Computed values

r2SCAN gives Mg₃PtGa₃Si₂ (P-62m) a volume of 17.1 Å³/atom.

r2SCAN gives YSc₂AgC (P4/mmm) a formation energy of -0.42 eV/atom.

r2SCAN predicts that BaSrCuGe3 (Fmmm) has a plasma frequency of 1.24 eV, a rms Fermi velocity of 2.87 ×10⁵ m/s, a resistivity times mean free path of 102 ×10⁻¹⁶ Ω m², a lowest plasma frequency of 0.93 eV, a highest plasma frequency of 1.63 eV and a resistivity times mean free path along best axis of 59.7 ×10⁻¹⁶ Ω m².

r2SCAN gives LaSF (Pnma) a formation energy of -3.32 eV/atom.

r2SCAN+rVV10 predicts that Y₆Sb₃As₂Se (C2/m) has a reflectance (450 nm) of 35 %, a reflectance (550 nm) of 36 %, a reflectance (633 nm) of 37 % and a reflectance (650 nm) of 37 %.

r2SCAN gives KRuInH₆ (P312) a nearest neighbours (Ru–H) of 1.68 Å, a nearest neighbours (In–H) of 2.16 Å and a nearest neighbours (K–H) of 2.53 Å.

r2SCAN with spin–orbit coupling predicts that CoNi3 (I4/mmm) has a magnetic anisotropy constant of 0.69 MJ/m³, a magnetic anisotropy energy of 0.045 meV per magnetic atom, a magnetic anisotropy field of 1.6 T, a magnetic hardness parameter of 0.85, a bound on the energy product of 236 kJ/m³ and a spin magnetisation of 1.09 T. In the lab, Co0.25Ni0.75 (alloy, Fm-3m) shows a saturation moment per atom of 0.89 μB.

r2SCAN gives CaPt₅Sb₂ (Immm) an electrons per atom (filled shells, Pt 5d) of 9.1, a band centre from the Fermi level (filled shells, Pt 5d) of -3.37 eV, an electrons per atom (filled shells, Sb 5s) of 1.6, a band centre from the Fermi level (filled shells, Sb 5s) of -10.59 eV, an electrons per atom (filled shells, Sb 5p) of 3.4 and a band centre from the Fermi level (filled shells, Sb 5p) of -4.79 eV.

r2SCAN predicts that La₃Ni₂PdSn₃ (P-62m) has a field gradient Vzz (La) of 5.75 ×10²¹ V/m², a field gradient's asymmetry (La) of 0.49, a quadrupole coupling size (La) of 28.7 MHz, a highest NQR line (La) of 5.98 MHz, a field gradient Vzz (Ni) of 7.69 ×10²¹ V/m² and a field gradient's asymmetry (Ni) of 0.00.

r2SCAN gives KLiCdO2 (C2/m) an energy above hull of 7 meV/atom, a cohesive energy of 3.33 eV/atom and a density of 4.33 g/cm³.

r2SCAN+rVV10 shifted to the HSE06 gap gives AuNpO₂(TeO₃)₂ (C2/m) a refractive index at long wavelengths of 2.33, an electronic permittivity of 5.43, a refractive index at 589 nm of 2.47, a birefringence at long wavelengths of 0.223, a birefringence at 589 nm of 0.247 and an onset of direct absorption at 1 per μm of 1.55 eV.

r2SCAN predicts that Y₂TiRh₅B₂ (P4/mbm) has a states at the Fermi level per eV per atom of its element (Y 4d) of 0.12, a states at the Fermi level per eV per atom of its element (Ti 3d) of 0.40, a states at the Fermi level per eV per atom of its element (Rh 4d) of 0.28 and a states at the Fermi level per eV per atom of its element (B 2p) of 0.13.